Simulation summary

Task: estimate the r²SCAN result for $\mathrm{O_{i}}$-$\mathrm{P_{Si}}$ in 4H-silicon carbide in P6$_3$mc (4H phase, q = +1, Si and C lattice sites with 4 Si–C distances of 1.88–1.89 Å and 4 C–Si distances of 1.88–1.90 Å, respectively) (remark: such values missed their lab check).
Answer: C 1s binding energy shift relative to defect-free bulk in the initial-state approximation (single atom 0.9 Å from the defect centre) 2.02 eV, C 1s binding energy shift relative to defect-free bulk in the initial-state approximation (single atom 2.2 Å from the defect centre) 1.33 eV, Si 2p binding energy shift relative to defect-free bulk in the initial-state approximation (single atom 2.3 Å from the defect centre) 0.63 eV, Si 2p binding energy shift relative to defect-free bulk in the initial-state approximation (single atom 2.5 Å from the defect centre) 0.47 eV, C 1s binding energy shift relative to defect-free bulk in the initial-state approximation (single atom 2.5 Å from the defect centre) 1.25 eV and Si 2p binding energy shift relative to defect-free bulk in the initial-state approximation (single atom 2.6 Å from the defect centre) 0.32 eV